Computed values

[DFT (PBE)] rocksalt AgCl in Fm-3m, -3% (110) biaxial strain: calculated density = 5.481 g cm⁻³, average nearest-neighbor distance = 2.719 angstrom, shortest bond length from Ag to its first coordination sphere = 2.719 angstrom, maximum distance from Ag to its first-shell neighbors = 2.830 angstrom, εzz (z normal to the (110) plane) = 4.795 %; vs observed: unstrained AgCl (Fm-3m): density = 5.56 g/cm³ (single crystal, 293 K)